Simulation summary

Ca2PdAu3In2 (P3m1), +2% biaxial strain in the (0001) plane | r2SCAN | a: 4.787 Å | c-axis lattice parameter: 8.985 Å | density ρ: 9.380 g/cm3 | nearest-neighbor distance averaged over all atoms: 2.893 Å | shortest Pd nearest-neighbour distance: 2.818 Å | maximum distance from Pd to its first-shell neighbors: 3.177 Å
UPd2Si2 (I4/mmm), +3.6% biaxial strain in the (001) plane, other dimensions held | LDA (VWN) | N(E) within ~0.4 eV of EF: 1.698 states/eV per atom | highest spin moment of any atom: 1.962 μ_B; vs experiment: unstrained UPd2Si2 (ThCr2Si2 type, I4/mmm): ordered moment 1.9 μB (for U, 8 K, elastic neutron scattering)
NiPd2Fe (P4/mmm), +2% biaxial strain in the (001) plane, other dimensions held | r2SCAN | mean biaxial stress (tension positive): 7.184 GPa
trigonal SnPt2S3Se3 (P3m1), (0001) biaxial strain, ε = -0.8% | r²SCAN+D3(BJ) | theoretical bandgap energy: 0.83 eV
hexagonal Sr2CuZn2Sb3 (P63/mmc), pressurized to 0.5 GPa | B3LYP (remark: doubtful) | theoretical lowest direct band-gap energy E_dir: 0.194 eV
cubic V6AlSn (Pm-3) | SevenNet-0 (machine-learned potential) | E_f: -0.10 eV/atom
tetragonal PbCd4Se5 (I4/mmm) | HSE06 | N(E) within ~0.2 eV of EF: 0.049 states/eV per atom
LaCoGa6 (P4/mmm) | HSE03 | lowest optical-branch frequency at the BZ center (negative for an imaginary mode): 70.86 cm⁻¹
tetragonal MgPt2Ni (P4/mmm), ferromagnetically ordered | PBEsol | shear sound speed (polycrystalline): 2.399 km s⁻¹ | Debye temperature from elastic wave velocities: 332.2 K
orthorhombic Sn3SiO (Cmcm) | SCAN+rVV10 | N(E) within ~0.2 eV of EF: 0.332 states/eV per atom
NbWZr2S8 (P3m1), at 1.5 GPa | rVV10 | N(E) within ~0.4 eV of EF: 0.359 states/eV per atom
tetragonal Ti8Mn3Ag (P4/mmm) | HSE06 | N(E) within ~0.4 eV of EF: 0.683 states/eV per atom
orthorhombic BeZnSe2 (Pmc21) | HSE06 | theoretical bandgap energy: 3.44 eV
MgAl2Se4 (Ima2), C2 order | LDA | directionally averaged hole effective mass (harmonic mean): 1.013 mₑ
rhombohedral ordered In0.2Al0.8As0.8Sb0.2 (R3m) | MACE-MPA-0 (machine-learned potential) (remark: without LO-TO splitting) | highest Γ-point phonon frequency: 343 cm⁻¹
hexagonal TlPbGeO3F (P-6m2), pressurized to 15 GPa | SCAN0 | theoretical bandgap energy: 3.31 eV